Calculated properties

Crystal; Symmetry; Case; Functional; Remark; Result
SiH3CH3* → SiH2CH3* + H* on W-precovered, Si-terminated tetragonal WSi2(112) (18.5 W/nm²); -; 1.24 nm² cell; harmonic transition-state theory on rev-vdW-DF2; "this method missed its lab check on clean surfaces' barriers; an adsorbed state may be short-lived; the barrier may be far too high, as the path may not begin at the reactant's lowest pose; the layer is metastable; the barrier may be far too high, as the top wasn't joined to the reactant; no saddle, as the path falls straight to the products"; log10 of the site-normalized backward rate constant in s⁻¹ at unit coverages, 300 °C -2.5
clean InP(110); -; recoil ejection of In from the surface, kick along the outward normal to the In atom, which has 3 In-P bonds to the surface and lies 0.64 Å below the highest atom, 1.47 nm² cell at 0 K; r²SCAN molecular dynamics; not checked against measurements; "Eth for recoil ejection 6.61 eV; threshold recoil energy / frozen-atom removal energy 1.11"
the gas-phase dissociative electron attachment e⁻ + InBr3(NHMe2) → InBr2(NHMe2)⁻ + Br; -; -; CCSD(T)//ωB97X-D3(BJ); not checked against measurements; Eth (thermochemical, 0 K) 0.79 eV
Ni3Si; Pm-3m; molybdenum diffusion by exchange with a vacancy, on Ni's site, paired with a vacancy of Ni, rich limits set by the pure elements or spontaneous vacancies, ignoring other compounds; RPBE on r²SCAN geometries; "the same calculation in r2SCAN missed its lab check; an upper bound; diffusion in real samples may be far faster"; "Ea for diffusion, equilibrium cv, Ni-rich 2.11 eV; Ea for diffusion, equilibrium cv, Si-rich 1.54 eV"
Al2O3/Al0.25Ga0.75N(0001); -; "N atom (bonded to 2 Al at 1.93 to 2.10 Å and 2 Ga at 1.93 to 1.96 Å; 3.2 Å from the defect's centre; 0.8 Å into the Al0.25Ga0.75N from the interface at the N face (000-1) of Al0.25Ga0.75N) at an N dangling bond (backed by three Al) (charge -1; 1.3 Å into the Al0.25Ga0.75N from the interface at the N face (000-1) of Al0.25Ga0.75N) in a stack"; PBEsol ΔSCF on HSE06 geometries; "atoms' shifts narrowly missed their lab check; one small model of the interface; the glass has partly ordered"; "N 1s BE shift vs. the same atom without the defect -0.30 eV; contribution of initial-state effects to the nitrogen 1s XPS shift compared with the same atom without the defect -0.30 eV; final-state (screening) contribution to the N 1s binding energy shift relative to the same atom in the defect-free structure 0.00 eV"
P on Si's site with added H near the interface of SiO2 on Si(001) (model 3); -; 7.7 Å into the Si from interface 1; HISS; "one site in one model; a metastable level in HSE06; the passivant doesn't stay bonded at the defect; its depth differs with its charge; the same calculation in HSE06 missed its lab check"; thermodynamic transition level ε(+2/+1) relative to the Si valence band maximum 0.62 eV
clean Ir(111) surface; -; Ti atom (bonded to 4 Br, and to 4 Ir of the surface) of intact adsorbed TiBr4, coverage 0.98 per nm²; r²SCAN+rVV10; -; "minimum Ti–Br bond length 2.38 Å; longest Ti–Br bond length 2.60 Å; shortest adsorbate–surface Ti–Ir distance 2.35 Å; maximum bond length r_max(Ti–Ir_surf) 3.33 Å; z − z(top heavy atom of the adsorbate-free surface) 2.3 Å"
fluorinated bixbyite Y2O3(111) slab with 3.1 F_bridge per nm² plus 1.0 adsorbed HF per nm²; -; 1.94 nm² cell; r²SCAN+rVV10; -; "mean net atomic charge (Bader) of added F with 3 Y neighbors -0.85 e; mean F-Y bond distance for added F coordinated to 3 Y 2.441 Å"